First-principles data

(Sr, Zr)-codoped w-GaN with Sr on 12.5% and Zr on 12.5% of cation sites, stress-free, one quasi-random Ga36Sr6Zr6N48 cell, single domain | DFT (r2SCAN) (remark: the same calculation in r2SCAN+rVV10 missed its lab check) | piezo coefficient d33 5.9 pm/V | piezo coefficient d31 -2.8 pm/V | piezo coefficient d15 -4.4 pm/V | thin-film piezoelectric coefficient d33,f along c, substrate-clamped 3.60 pm/V
the gas-phase dissociative ionization e⁻ + ZnCl2(AsH3) → ZnCl(AsH3)⁺ + Cl + 2 e⁻ | PBE0-D3(BJ)//ωB97X-D3(BJ) (remark: not checked against measurements) | thermochemical reaction threshold ΔE(0 K) 10.73 eV
H$_2$S/zb-ZnS(110) (one molecule per top-layer Zn, 1/3 dissociated into SH and H), band of the wag of SH2 bonded to Zn (mixed with the bend of SH bonded to Zn; rock of SH2 bonded to Zn; the higher in wavenumber of 2 such; one mode per cell), 1.2 nm² cell | DFT-PBEsol | harmonic vibrational wavenumber ν̃ 650 cm⁻¹
β-Si$_3$N$_4$, N self-interstitial (N$_\text{i}$), in its lowest form at each charge | DD-r²SCAN (remark: not checked against measurements) | defect relaxation volume in charge state +1 at E$_F$ = E$_{VBM}$ 11.6 Å^3 | relaxation volume ΔV$_{rel}$ of the +1 charge state, Fermi energy at the conduction band edge 13.9 Å^3 | linear strain dependence of the formation energy under in-plane biaxial tension on (001), defect charge +1, Fermi level pinned at the valence band edge -440 meV/% | rate of change of the formation energy with uniaxial-stress tensile strain along [100], q = +1, Fermi energy at the valence band edge, lowest value over orientations -173 meV/% | maximum strain derivative of the defect formation energy over orientations, uniaxial tension along [100], charge state +1, Fermi level at the VBM -50 meV/%
amorphous In-Ga-Zn oxide (In:Ga:Zn = 4:1:1), O atom (bonded to 3 In and 1 Ga; 3.22 Å from the defect) at interstitial H (charge -1; as a hydroxyl; nearest metals In at 2.3 Å, Zn at 2.4 Å, In at 2.5 Å, Zn at 2.5 Å and In at 2.7 Å) | DFT (r2SCAN) (remark: such values missed their lab check; a learned potential made the glass; it may ionize in a larger cell; metals trap two of the electrons, and in HSE06 such forms are almost never as stable as charge +1) | ¹⁷O quadrupole coupling C_Q (eQV_zz/h) 3.03 MHz | asymmetry parameter η of the electric field gradient tensor 0.32
Cu [Fm-3m], free-standing 1.24 nm thick (111) film, 6 atomic layers, with 9 N atoms/nm² adsorbed in an ordered layer on the top face, 300 K, current along [1-21] | RPBE on rescaled r²SCAN geometries (remark: not checked against measurements) | ballistic conductance per unit width G/W 13.6 G₀/nm | conductance per unit cross-section in the ballistic limit 0.826 ×10¹⁵ S/m² | specific ballistic conductance (G/A) divided by its bulk value 0.770 | (σ/τ)/(σ/τ)_bulk at equal constant τ 0.475 | ballistic conductance normalised by that of the bare film for the same transport direction 0.774
amorphous indium-gallium oxide (1:2 In:Ga), In atom (bonded to 5 O; 2.69 Å from the defect) at an O vacancy (charge +2; the missing O was bonded to 2 In and 1 Ga; nearest metals Ga at 2.1 Å, In at 2.4 Å, In at 2.7 Å, Ga at 3.0 Å and Ga at 3.4 Å) | HSE06 on r²SCAN geometries (remark: such values missed their lab check, which had only other elements; a learned potential made the glass; the sign means little, as η is near 1) | C_Q(¹¹⁵In) 396 MHz
bare molybdenum(110) versus amorphous HfO$_2$, OH coverage 6.7 nm⁻², initial uptake of MoO2Cl2 after the inhibitor butylphosphonic acid (100 Pa; a layer with a one-molecule gap in each cell wherever it stays), precursor at 10 Pa | transition-state theory on rev-vdW-DF2//r²SCAN+rVV10 (no better than guessing on published processes) (remark: this method missed its lab check on sticking probabilities; first steps on ideal surfaces, not a film's selectivity; one patch of a glass that a learned potential made; the limits are for a further step that takes 1 s or no time; this approach missed its lab check on selectivity; uptake on HfO2 is rough) | lower limit of the common logarithm of the Mo(110)-to-HfO$_2$ uptake-rate ratio at 250 °C -13.1 | upper limit of the log10 uptake-rate ratio Mo(110)/HfO$_2$ at 250 °C -9.2
gaseous LuS, name: lutetium monosulfide | r²SCAN-D4//ωB97X-D3(BJ) (remark: not checked against measurements) | vertical ionisation energy (VIE) 6.93 eV | adiabatic IE 6.91 eV | vertical EA 1.60 eV | adiabatic electron affinity 1.65 eV | vertical electron detachment energy of the anion 1.69 eV
monolayer MoS2, with one top S in 16 missing, etch step HCl(g) → Cl (on 1 Mo) + H (on 2 Mo) (HCl splitting its H-Cl bond, starting over Mo and S), 1.40 nm² cell | transition-state theory on RPBE//r²SCAN+rVV10 (remark: not checked against measurements) | common logarithm of the reaction frequency per free site in s⁻¹ at 25 °C, gas supplied at 1 Torr -14.9 | common logarithm of the reaction frequency per free site in s⁻¹ at 250 °C, gas supplied at 1 Torr -7.2 | common logarithm of the reaction frequency per free site in s⁻¹ at 600 °C, gas supplied at 1 Torr -3.0
Al [Fm-3m], Ru-H pair (Ru on Al's site and interstitial H), 108-site supercell, 3.34 Å apart, sharing 3 host neighbours, H beside 6 Al | DFT (r2SCAN) | d$_{min}$(H-Al) 1.96 Å
a-InGaZnO$_4$ at a low density of 5.24 g/cm³, O atom (bonded to 1 In and 2 Zn; 3.09 Å from the defect) at an O vacancy holding one H (charge -1; as H on metal; the missing O was bonded to 2 Ga and 1 Zn; nearest metals Ga at 1.8 Å, Zn at 2.0 Å, Ga at 2.8 Å, Zn at 3.1 Å and Zn at 3.6 Å) | DFT (r2SCAN) (remark: not checked against measurements; a learned potential made the glass; it may ionize in a larger cell; metals trap two of the electrons, and in HSE06 such forms are almost never as stable as charge +1; without the cell's charged background, about 0.2 eV higher per unit of positive charge; with the core hole its sign may differ) | O 1s binding energy shift in the initial-state approximation, relative to the O mean in the pristine film -0.71 eV | defect-induced initial-state shift in the O 1s binding energy of the same atom -0.11 eV
amorphous-phase ZrO$_2$, one Kr atom, at one cell's lowest site, centred 2.2 Å from the nearest atom of the undisturbed glass, closest contact Kr to O 2.64 Å | PBE0-D3(BJ) on r²SCAN+rVV10 geometries (remark: not checked against measurements; a learned potential made the glass) | ΔE$_{sol}$ (free gas → dissolved state, negative if exothermic) 1.71 eV
interstitial H near the interfaces of the Si(110)/SiO$_2$/HfO$_2$ stack, 2.7 Å into the amorphous SiO2 from interface 3, the second interface of SiO2 with HfO2, bonded to 1 O at charge +1, bonded to 2 Hf at charge -1, Fermi level at the VBM of Si, against H2 molecules | HISS (remark: one site in one model; its depth differs with its charge; not checked against measurements) | formation energy, charge state +1 -1.43 eV | formation energy, charge state -1 0.89 eV
Rh self-diffusion in bulk fcc Rh | DFT (r2SCAN) (remark: this method missed its lab check) | vacancy formation energy of Rh 1.81 eV | self-interstitial formation energy E$_f$^SIA of Rh 6.50 eV
transfer of CH$_2$CHCHCH from adsorbed Ru(CH$_2$CHCHCH) to the Ru(0001) surface, leaving a Ru adatom | RPBE//rev-vdW-DF2 (remark: this method puts whole depositions too far uphill) | ΔE$_{rxn}$ (species adsorbed separately) -0.04 eV
Mo(CH$_3$)Cl$_4$* → MoCl$_4$* + CH$_3$* on Mo(321) | optB88-vdW//rev-vdW-DF2 (remark: the same calculation in rev-vdW-DF2 missed its lab check; only an estimate, as no saddle converged) | reaction barrier measured from the adsorbed reactant 0.31 eV
Ir1 Si1 [Pnma], isolated [010] wire in vacuum, 0.47 nm in diameter,, 4 atoms per repeat, as Ir2Si2, 300 K, current along the wire | DFT (r2SCAN) (remark: not checked against measurements; very sensitive to the Fermi level) | ballistic conductance at E − E$_F$ = -0.2 eV 0.693 G₀ | ballistic conductance at E − E$_F$ = -0.1 eV 0.991 G₀ | ballistic conductance at E − E$_F$ = +0.1 eV 1.95 G₀ | ballistic conductance at E − E$_F$ = +0.2 eV 2.01 G₀
bare Pt(111), inhibitor layer of (dimethylamino)trimethylsilane (bound by SiMe3(NMe2) → SiC5H14N* + ½ H2), 1.67 nm² cell, 0.6 molecules per nm² | r²SCAN+rVV10 | mean C-Pt bond length to the surface 2.06 Å | mean N-Pt bond length to the surface 2.17 Å | Bader charge of the largest adsorbed moiety of a molecule, averaged over the molecules 0.22 e | supercell dipole moment change from the uninhibited surface, positive when the positive end points to the vacuum 1.02 e Å
bare W(110) surface, reaction MoCl5 → MoCl4* + Cl* at a full inhibitor layer of trimethoxy(propyl)silane (bound by Si(nPr)(OMe)3 → SiC5H13O2* + CH2O* + ½ H2; 2.0 per nm²), 1.48 nm² cell | rev-vdW-DF2//r²SCAN+rVV10 (remark: not checked against measurements; the reference layer relaxed to a lower form) | reaction energy with the products still adsorbed, referenced to the separated reactants -1.90 eV
2×1-reconstructed Ge(001), otherwise H-terminated, reaction SiHCl3(g) → SiHCl2* + Cl* (dissociative adsorption; SiHCl2 goes to the Ge atom and Cl to the Si atom) at the two atoms of one dimer (bare Ge and bare Si), 2.56 nm² cell | r²SCAN+rVV10 | R(Si-Ge) in the transition-state geometry, new bond 3.01 Å | R(Cl-Si) in the transition-state geometry, new bond 2.41 Å | TS bond length of the Si–Cl bond that is cleaved 2.17 Å | lower bound on ν$_{imag}$ at the transition state 89 cm⁻¹
amorphous-phase Si$_4$O$_5$N$_2$, reaction Si-N + HF → Si-F + H-N of one molecule with one Si-N bond, at one 1.73 Å bond picked as typical, with the attacked Si bonded to 2 O and 2 N, and the leaving N to 3 Si at angles of 131° and 131° to the bond | r²SCAN+rVV10 (remark: a learned potential made the glass) | ZPE correction to the energy of the reactant complex (relative to the isolated molecule and pristine glass) 0.07 eV
gaseous tetrakis(dimethylamido)molybdenum (Mo(NMe2)4), N atom (bonded to 2 C and Mo; one of 4 alike), isolated molecule | r²SCAN ΔSCF on r²SCAN+rVV10 geometries (remark: its lab check passed, but lacked some of these elements) | N 1s BE (vs. E$_{vac}$, one-point calibration to experiment) 403.07 eV | ΔBE(N 1s) vs. gas-phase NH$_3$ (reference N bonded to 3 H) -2.45 eV | initial-state contribution to the N 1s core-level shift relative to N bonded to 3 H in gas-phase NH$_3$ 0.07 eV | final-state contribution to the N 1s core-level shift relative to N bonded to 3 H in gas-phase NH$_3$ -2.52 eV
amorphous SiO2 with 4.1 OH per nm², Zr atom (in C12H34N4Zr; bonded to 4 N, and to O of the surface) of reacted Zr(NEtMe)4 (turned into C12H34N4Zr (with H2 from the slab, on O)), coverage 0.69 per nm² | HSE06 ΔSCF on r²SCAN+rVV10 geometries (remark: its lab check passed, but had no case like this; one small patch, and a learned potential made the glass; the surface is metastable, as it has a lower form; its calibration, in a metal, may not carry over; other products may be lower; less sure for a transition metal in a compound) | Zr 3d5/2 core-electron binding energy (CEBE) from the adsorbate-free substrate's vacuum level on a scale anchored to one measured line 187.06 eV